Computed values

[PBEsol on HSE06 geometries] quartz (silica) (P3221), Ga-B pair (Ga_Si–B_Si), charge -1, spin 1/2, about C1 symmetry: N↑ − N↓ summed over all B atoms = -0.01 electrons, N↑ − N↓ summed over all Ga atoms = 0.00 electrons, N↑ − N↓ summed over all O atoms = 1.01 electrons, N↑ − N↓ summed over all Si atoms = 0.00 electrons